First-principles data

Crystal, Symmetry, System, Method, Electronic DOS in a window of about ±0.2 eV centered on the Fermi energy [states/eV per atom], Fermi velocity averaged over the Fermi surface [10⁵ m/s], Isotropically averaged Drude plasma energy [eV], Orientation-averaged ρλ product [10⁻¹⁶ Ω m²]
ordered PdIn0.5Ga0.5, Fm-3m, at the lattice parameters of Pd2InAl, r2SCAN, 0.360, 9.405, 7.664, 8.429